Task: estimate the r²SCAN+rVV10 with HSE06 band edges result for interstitial H in 2H-WSe2 in P63/mmc (in the growth that favours it most, with chemical potentials relative to the elements of -0.71 eV for H) (remark: not checked against measurements).
Answer: formation energy with Fermi level at valence band top (charge +1) 0.91 eV, formation energy with Fermi level at valence band top (charge 0) 2.08 eV, formation energy with Fermi level at valence band top (charge -1) 3.56 eV and formation energy with Fermi level in mid gap 1.66 eV

Task: estimate the RPBE result for Cl diffusion along the Σ3(112)[1-10] symmetric tilt GB in bcc Mo (remark: the same calculation in r2SCAN missed its lab check).
Answer: energy of the substitutional Cl above the most stable state of Cl there 0.00 eV and energy of the Cl interstitial or interstitialcy above the most stable state of Cl there 1.38 eV

Q: What does r²SCAN + T-matrix and Boltzmann transport give for a hydrogen dopant on an oxygen site in zinc oxide (charge +1, no free-carrier scattering, 1e20 defects/cm³, averaged over directions) (remark: this method missed its lab check on dopants that give free carriers; the defect's scattering is probably a little low; rough, as an atom is too loosely held to be harmonic)?
A: The reduction of the lattice thermal conductivity at 300 K is 45 % and the added thermal resistivity at 300 K is 17 m K/kW.

Task: estimate the B3LYP-D4/C-PCM result for the intermediate in the aqueous cleavage of the Ge-H bond of GeH(GeH3)2-H (a cluster model of germanium) by OH⁻ (4 further explicit waters, etchant at 1 mol/L, direct path with no adduct; at this point: with the bond broken and a new group on the center).
Answer: Ge-H distance (bond to the leaving group) 3.504 Å, Ge-O distance (new bond) 1.833 Å and angle between the new bond and the bond to the leaving group 42 degrees